First-principles data

According to r²SCAN+U, rubinite (Ca3Ti2Si3O12) has a CBM effective mass of 15.00 m₀.
At the r2SCAN level, NaSc2PaO6 (R3) shows a CBM effective mass of 34.00 m₀.
At the r²SCAN+U+rVV10 level, CsLiCoBr4 (P21/m) shows a CBM effective mass of 28.00 m₀.
At the r²SCAN+U level, triclinic KMnHP3O10 (P-1) shows a CBM effective mass of 4.00 m₀.